LAK on r²SCAN geometries run on amorphous form of InGaZnO₄, O atom (bonded to 1 In and 2 Ga; 2.74 Å from the defect) at an O vacancy holding one H (charge -1; as H on metal; the missing O was bonded to 2 Ga and 1 Zn; nearest metals Ga at 1.6 Å, Zn at 1.6 Å, Ga at 1.9 Å, Zn at 3.6 Å and Ga at 3.8 Å) (remark: such values missed their lab check; a learned potential made the glass; metals trap two of the electrons, and in HSE06 such forms are almost never as stable as charge +1; includes a lasting rearrangement of the glass) finished: NQCC C_Q for ¹⁷O = 5.64 MHz